Calculated properties

formula, space group, method, E_form [eV per atom]
CaPdGa₂Ge, I4mm, r2SCAN-L, -0.6